DFT results

crystal & system & theory & remark & energy of the transition state with respect to the separated reactants [eV] & reaction barrier from the adsorbed state [eV] \\
\hline
aminated monoclinic HfO2(001), with 3.8 bridging NH2 and 3.8 bridging OH per nm² & reaction [C6H6N]* + MoO2Cl2 → Cl* + [C6H6N]MoO2Cl at a full inhibitor layer of aniline (bound by aniline + NH2* → C6H6N* + NH3; 3.8 per nm²), 1.06 nm² cell & optB88-vdW//r2SCAN+rVV10 & not checked against measurements; an unconfirmed saddle; the slab has a lower form & 0.50 & 1.14 \\